Calculated properties

mBJ run on MgPb3S3Se [R3m] finished: calculated direct band gap = 1.415 eV
DFT-HSE06 run on TaRhNiAu [I-4m2] finished: N(E) within ~0.2 eV of E_F = 0.297 states/eV per atom, mean magnitude of the group velocity on the Fermi surface = 6.493 10⁵ m/s
MN15-L run on MgZnSSe [R3m] finished: calculated direct band gap = 2.775 eV
GLLB-SC run on BaCa2S3 [P-3m1] finished: effective mass of electrons = 0.47 m0